DFT (LDA) run on CdCaF2Cl2 in No. 10 (remark: doubtful: it includes the strain energy of another functional's geometry) finished: energy of mixing from CdFCl and CaFCl in the R-3m structure = -6.451 meV/atom